Formula  Method  Calculated band gap [eV]
LiNbO3-type FeInO₃  r2SCAN+U  2.66